- adsorbate-free Ta(110), surface Ta atom (bonded to 10 Ta, and to N of the adsorbate; 0.3 Å above the adsorbate-free surface's top heavy atom; one of 2 alike) beside intact adsorbed SiMe2(NMe2)2, adsorbed at a surface density of 0.81 × 10¹⁴ per cm²: r2SCAN ΔSCF on r2SCAN+rVV10 geometries (remark: its lab check passed, but had no case like this; at best metastable, as a reacted form is lower) Ta 4f7/2 core-level binding energy (CLBE, Fermi-level reference, aligned to one measured peak) 22.25 eV, Ta 4f7/2 binding energy shift relative to the substrate peak 0.68 eV, initial-state Ta 4f7/2 chemical shift referenced to the substrate signal 0.79 eV, final-state contribution to the Ta 4f7/2 core-level shift relative to the substrate peak -0.11 eV